Calculated properties

underdense amorphous InGaZnO4 of density 4.75 g/cm³, O atom (neighbours Ga at 1.81 Å (which has 3 O), Zn at 1.94 Å (4 O), In at 2.13 Å (5 O); 3.21 Å from the defect) at an O vacancy holding two H (charge +1; as H2; the missing O was bonded to 2 In, 1 Ga and 1 Zn; nearest metals Zn at 2.2 Å, Ga at 2.3 Å, In at 2.6 Å, In at 2.6 Å and Ga at 3.2 Å); r²SCAN (remark: a learned potential made the glass; this form is never the stable one in HSE06); local s spin magnetization inside the PAW sphere 0.003 electrons; p component of the local spin magnetization in the PAW sphere 0.042 electrons
amorphous indium gallium zinc oxide with an atomic ratio of In:Ga:Zn = 1:2:1, In atom (neighbours O at 2.09, 2.11, 2.15, 2.17 and 2.34 Å; nearest metal Ga at 3.04 Å; 4.82 Å from the defect) at an O vacancy (charge +1; the missing O was bonded to 1 In, 1 Ga and 1 Zn; nearest metals Ga at 2.0 Å, Zn at 2.0 Å, In at 2.9 Å, Ga at 3.1 Å and Ga at 3.2 Å); LAK on r²SCAN geometries (remark: a learned potential made the glass; this form is never the stable one in HSE06); local s spin magnetization inside the PAW sphere 0.003 electrons; p component of the local spin magnetization in the PAW sphere 0.000 electrons; d component of the site-projected spin magnetisation (PAW sphere) 0.000 electrons
amorphous indium gallium zinc oxide with an atomic ratio of In:Ga:Zn = 1:1:2, O atom (neighbours Ga at 1.85 Å (which has 4 O), Ga at 1.86 Å (5 O), Zn at 2.05 Å (4 O); H at 2.14 Å; 2.14 Å from the defect) at interstitial H (charge 0; as H on metal; nearest metals Zn at 1.8 Å, Ga at 2.7 Å, Zn at 2.9 Å, In at 2.9 Å and In at 3.2 Å); LAK on r²SCAN geometries (remark: a learned potential made the glass; the structure isn't a minimum in HSE06; this form is never the stable one in HSE06); local s spin magnetization inside the PAW sphere 0.006 electrons; p component of the local spin magnetization in the PAW sphere 0.077 electrons
amorphous indium gallium zinc oxide with an atomic ratio of In:Ga:Zn = 1:4:1, O atom (neighbours Zn at 1.89 Å (which has 4 O), Ga at 2.03 Å (5 O), Ga at 2.29 Å (5 O); H at 0.995 Å; 1.0 Å from the defect) at interstitial H (charge 0; as a hydroxyl; nearest metals Ga at 2.1 Å, Ga at 2.4 Å, Zn at 2.4 Å, Ga at 2.6 Å and Ga at 3.3 Å); r²SCAN (remark: a learned potential made the glass; it may ionize in a larger cell; this form is never the stable one in HSE06); local s spin magnetization inside the PAW sphere 0.008 electrons; p component of the local spin magnetization in the PAW sphere 0.058 electrons
amorphous indium gallium zinc oxide with an atomic ratio of In:Ga:Zn = 2:1:1, In atom (neighbours O at 2.07, 2.11, 2.12, 2.18 and 2.19 Å; nearest metal In at 3.08 Å; 4.95 Å from the defect) at an O vacancy (charge +1; the missing O was bonded to 2 In and 2 Zn; nearest metals Zn at 2.2 Å, In at 2.2 Å, In at 2.3 Å, Zn at 2.5 Å and Zn at 3.5 Å); r²SCAN (remark: a learned potential made the glass; it may ionize in a larger cell; this form is never the stable one in HSE06); local s spin magnetization inside the PAW sphere 0.003 electrons; p component of the local spin magnetization in the PAW sphere 0.001 electrons; d component of the site-projected spin magnetisation (PAW sphere) 0.000 electrons
amorphous indium gallium zinc oxide with an atomic ratio of In:Ga:Zn = 1:3:6, Ga atom (neighbours O at 1.83, 1.84, 1.87 and 1.90 Å; nearest metal Zn at 2.96 Å; 2.39 Å from the defect) at interstitial H (charge 0; as H on metal; nearest metals Zn at 1.8 Å, Zn at 1.8 Å, Ga at 2.4 Å, Ga at 2.7 Å and Zn at 3.0 Å); LAK on r²SCAN geometries (remark: a learned potential made the glass; the structure isn't a minimum in HSE06; this form is never the stable one in HSE06); local s spin magnetization inside the PAW sphere -0.002 electrons; p component of the local spin magnetization in the PAW sphere -0.003 electrons; d component of the site-projected spin magnetisation (PAW sphere) 0.000 electrons
amorphous In-Ga-Zn oxide (In:Ga:Zn = 2:3:1), Ga atom (neighbours O at 1.84, 1.86, 1.94 and 1.96 Å; nearest metal In at 2.99 Å; 2.01 Å from the defect) at an O vacancy (charge +1; the missing O was bonded to 1 In and 2 Ga; nearest metals Ga at 1.8 Å, Ga at 2.0 Å, In at 2.3 Å, Ga at 3.4 Å and Zn at 3.6 Å); LAK on r²SCAN geometries (remark: a learned potential made the glass; this form is never the stable one in HSE06); local s spin magnetization inside the PAW sphere 0.009 electrons; p component of the local spin magnetization in the PAW sphere 0.013 electrons; d component of the site-projected spin magnetisation (PAW sphere) 0.009 electrons
amorphous indium gallium zinc oxide with an atomic ratio of In:Ga:Zn = 5:1:6, Zn atom (neighbours O at 1.97, 2.00 and 2.07 Å; nearest metal Zn at 2.86 Å; 1.85 Å from the defect) at an O vacancy (charge +1; the missing O was bonded to 4 Zn; nearest metals Zn at 1.8 Å, Zn at 1.8 Å, Zn at 1.9 Å, Zn at 2.1 Å and Ga at 3.4 Å); LAK on r²SCAN geometries (remark: a learned potential made the glass; it may ionize in a larger cell; this form is never the stable one in HSE06); local s spin magnetization inside the PAW sphere 0.018 electrons; p component of the local spin magnetization in the PAW sphere 0.019 electrons; d component of the site-projected spin magnetisation (PAW sphere) 0.014 electrons